Within r²SCAN, Sc8Ru2Ag (Imm2, no. 44) is found to have a L* (CIELAB colour) of 76, a colour parameter a* of 0.00, a CIELAB b* (+ yellow, − blue) of 1 and a C*ab of 1.

PaHTeBr (R3m, no. 160) was studied in r²SCAN+rVV10, where its L* (CIELAB colour) equals 63, its colour parameter a* equals -6, its CIELAB b* (+ yellow, − blue) equals 0.00 and its C*ab equals 6.

Y2W2C3 (C2/m, no. 12) was studied in r²SCAN, where its L* (CIELAB colour) equals 72, its colour parameter a* equals 3, its CIELAB b* (+ yellow, − blue) equals 9 and its C*ab equals 10.

Mn4Co3Pt (Pmmm) was studied in r²SCAN, where its L* (CIELAB colour) equals 75, its colour parameter a* equals -1, its CIELAB b* (+ yellow, − blue) equals -6 and its C*ab equals 6.

Ca5Cd3 (P4/mmm) was studied in r²SCAN, where its L* (CIELAB colour) equals 83, its colour parameter a* equals 8, its CIELAB b* (+ yellow, − blue) equals 20 and its C*ab equals 21.

Within r²SCAN, Ca3Zn4Ga2 (C2/m, no. 12) is found to have a L* (CIELAB colour) of 82, a colour parameter a* of 0.00, a CIELAB b* (+ yellow, − blue) of 3 and a C*ab of 3.

SrPd2ZnGa (I-4m2, no. 119) was studied in r²SCAN, where its L* (CIELAB colour) equals 85, its colour parameter a* equals 4, its CIELAB b* (+ yellow, − blue) equals 12 and its C*ab equals 13.

Within r²SCAN, FeNiAu (Imm2, no. 44) is found to have a L* (CIELAB colour) of 85, a colour parameter a* of -2, a CIELAB b* (+ yellow, − blue) of 6 and a C*ab of 6.

Ag2Au3Sn2 (C2/m, no. 12) was studied in r²SCAN, where its L* (CIELAB colour) equals 87, its colour parameter a* equals 0.00, its CIELAB b* (+ yellow, − blue) equals 0.00 and its C*ab equals 0.00.

LaMgCu2Zn (I-4m2, no. 119) was studied in r²SCAN, where its L* (CIELAB colour) equals 84, its colour parameter a* equals -6, its CIELAB b* (+ yellow, − blue) equals 11 and its C*ab equals 13.

Within r²SCAN, Ca2PdZn2P3 (P6_3/mmc, no. 194) is found to have a L* (CIELAB colour) of 62, a colour parameter a* of 5, a CIELAB b* (+ yellow, − blue) of -5 and a C*ab of 8.

Within r²SCAN, Au4InGaSn2 (Imma, no. 74) is found to have a L* (CIELAB colour) of 93, a colour parameter a* of -1, a CIELAB b* (+ yellow, − blue) of -2 and a C*ab of 2.

Sr2Mg5Zn5 (Pmmm) was studied in r²SCAN, where its L* (CIELAB colour) equals 87, its colour parameter a* equals 1, its CIELAB b* (+ yellow, − blue) equals 3 and its C*ab equals 3.

Pt9Zn2In (P4/mmm, no. 123) was studied in r²SCAN, where its L* (CIELAB colour) equals 86, its colour parameter a* equals -7, its CIELAB b* (+ yellow, − blue) equals 6 and its C*ab equals 9.

Within r²SCAN, CaIrZn4 (Pmma, no. 51) is found to have a L* (CIELAB colour) of 84, a colour parameter a* of -4, a CIELAB b* (+ yellow, − blue) of 13 and a C*ab of 14.

MgNi4As2 (P4_2/mnm, no. 136) was studied in r²SCAN, where its L* (CIELAB colour) equals 75, its colour parameter a* equals 6, its CIELAB b* (+ yellow, − blue) equals 4 and its C*ab equals 7.